Computed values

[r2SCAN+rVV10] AgVP2Se6 [P1]: Ag-projected mean phonon frequency = 52 cm⁻¹, V-projected mean phonon frequency = 213 cm⁻¹, P-projected mean phonon frequency = 374 cm⁻¹, Se-projected mean phonon frequency = 141 cm⁻¹